Within rev-vdW-DF2, the band of the Si-H stretch of SiH bonded to three Si (2 modes per cell) at the reacting site before the step SiH2CH3* → SiH* + CH4(g) (at two bonded surface atoms (Si-SiH2CH3 and Si-H)) on Si(110) surface with all other sites capped by H (1.3 nm² cell) is found to have a mean internuclear distance r of the bonds taking part in the stretch of 1.506 Å.

The band of the O-H stretch of OH bonded to Si (one mode per cell) at the reacting site before the step O-H* + SiMe3(OEt) → O-SiMe3* + EtOH on amorphous SiO2 with 4.1 OH per nm² (1.5 nm² cell) was studied in r2SCAN+rVV10 (remark: one small patch, and a learned potential made the glass), where its mean internuclear distance r of the bonds taking part in the stretch equals 0.960 Å and its Cartesian force constant of the bonded pair projected onto the bond axis equals 50.4 eV/Å².